HSEsol run on stannite SnZnCu2S4 finished: mean electron mass = 0.17 electron masses
EV93 run on cubic PbCoNb in No. 216 finished: mean electron mass = 1.35 electron masses
HSE run on Cu3AgGe4P4S4 in R3m finished: mean electron mass = 0.11 electron masses
r2SCAN+D3(BJ) run on SbTeBr in P3m1, sheet, 1 layer finished: mean electron mass = 0.16 electron masses
HSE run on monoclinic CoFCl in No. 11, ultrathin sheet, 1 layer finished: mean electron mass = 7.65 electron masses
DFT-LDA run on triclinic NbRbI4Cl2 in No. 2 (remark: doubtful) finished: mean electron mass = 1.18 electron masses
TM run on Ba2SrCaTe4 in P2/m (remark: doubtful) finished: mean electron mass = 0.36 electron masses
DFT-LDA run on monoclinic Ga3In3S2Te4 in No. 8, ultrathin sheet, 1 layer finished: mean electron mass = 0.31 electron masses
GGA-PBEsol run on BeZnTe2 in Pmc21 (remark: doubtful) finished: mean electron mass = 0.31 electron masses
GGA-PBEsol run on tetragonal GaIr2Nb2Sb in No. 122 (remark: doubtful: the gap is so narrow that the bands may be inverted) finished: mean electron mass = 0.23 electron masses
rVV10 run on ReTe2 in P-1 finished: mean electron mass = 0.99 electron masses
r²SCAN run on triclinic Sn5PbSeS5 in No. 1 (remark: doubtful: it relaxed to a cell whose proportions differ from the given one's by over 8%) finished: mean electron mass = 0.41 electron masses
vdW-DF3-opt1 run on monoclinic BiSr4Cs2SbO10 in No. 12 finished: mean electron mass = 0.60 electron masses
GGA-PBEsol run on Bi3SbSi6S18 in P3 finished: mean electron mass = 0.76 electron masses
r²SCAN run on monoclinic Zn6HgCdTe8 in No. 8 finished: mean electron mass = 0.10 electron masses
r²SCAN run on monoclinic Na5HCl2F2 in No. 12 finished: mean electron mass = 0.74 electron masses